Calculated properties

* ordered BaHf0.5Zr0.5F6 (space group #21), +1.5% biaxial strain parallel to (100): HSE06 calculated bandgap 8.74 eV
* Mg4In4Ga (space group #8): r²SCAN calculated bandgap 0.00 eV